Simulation summary

DFT-PBEsol predicts that InBiSb (P63/mmc) (remark: doubtful: the cell and its end members may not have kept one structure) has an E_mix (ref. InBi2 and InSb2, both P6/mmm) of 0.726 meV atom⁻¹. DFT (LDA) gives In2BiSb3 (P-6m2, no. 187) (remark: doubtful: it includes the strain energy of another functional's geometry) an E_mix (ref. InBi2 and InSb2, both P6/mmm) of 3.778 meV atom⁻¹.